BaIrRhSi2 in I-4m2 | DFT-PBEsol | DOS near EF (about ±0.4 eV): 0.316 states/eV per atom
Ba2NiO6Sb in Fm-3m | DFT-HSE06 | DOS near EF (about ±0.4 eV): 0.146 states/eV per atom
AlCo4Ti3 in P4/mmm, mercury on the aluminum site (Hg_Al), sublattice concentration 1/4 | DFT-r2SCAN | DOS near EF (about ±0.4 eV): 0.400 states/eV per atom | spin polarisation near the Fermi level: 74.03 % | largest local spin magnetic moment μ_spin: 1.192 Bohr magnetons
AgCoY2 in P4/mmm | DFT-r2SCAN | DOS near EF (about ±0.4 eV): 0.586 states/eV per atom | spin polarisation near the Fermi level: 12.11 % | largest local spin magnetic moment μ_spin: 1.381 Bohr magnetons